Calculated properties

At the HISS level, a stack of Al2O3 on In0.5Ga0.5As(110) (interface 1, the upper (110) face of In0.5Ga0.5As against Al2O3) (remark: one small model of the interface; the alloy is an ordered stand-in; the same calculation in HSE06 missed its lab check) shows a valence band discontinuity, E$_v$(In$_{0.5}$Ga$_{0.5}$As) − E$_v$(amorphous Al$_2$O$_3$) of 4.70 eV and a conduction band minimum of amorphous Al$_2$O$_3$ relative to the In$_{0.5}$Ga$_{0.5}$As conduction band minimum of 0.97 eV.